- C30H36Br2N2S4 (space group P-1, No. 2): r²SCAN+D3(BJ) ΔH_f -0.1 eV per atom
- C4H3RuO4P (space group Cc): rev-vdW-DF2 (remark: doubtful: it includes the strain energy of another functional's geometry) ΔH_f -0.5 eV per atom
- TiNb2Ru4Al (space group R-3m, No. 166), (0001) biaxial strain, ε = -2%: r²SCAN lattice strain Δd/d_0 of the (0001) planes 1.869 %
- Sc6Cu2ZnAg3 (space group I4mm, No. 107): SevenNet-l3i5 (machine-learned potential) Hill-averaged shear modulus G_H 23.61 GPa, VRH Young's modulus 64.24 GPa, elastic tensor component C11 112.1 GPa, elastic tensor component C12 53.71 GPa, elastic tensor component C13 66.57 GPa, elastic tensor component C33 93.30 GPa
- SrPd5Ga2 (space group Immm), -2.4% biaxial strain in the (100) plane: r²SCAN+D3(BJ) DOS within ~0.2 eV of E_F 0.270 states/eV per atom
- C5H5N3O (space group P-1, No. 2): rVV10 (remark: doubtful) harmonic average of the effective mass of holes over crystal directions 2.224 mₑ
- Ge6SnSSe6 (space group R3m, No. 160): r²SCAN+rVV10 volume per atom 23 Å^3/atom
- Co3Cu3Sb2 (space group Amm2): GGA-PBEsol (remark: doubtful) magnetization M 0.3 μB per atom